Calculated properties

- Rb4O (I4/mmm): r2SCAN+rVV10 formation energy -0.64 eV/atom
- Mg<sub>3</sub>Al<sub>4</sub>C<sub>4</sub>S (R-3m): hybrid DFT (HSE06) computed least direct gap 3.70 eV